DFT (r2SCAN) gives BaPb3 in R-3m (biaxial ε∥ = -1.5%, (0001) plane) a volume of 33.6 Å3/atom.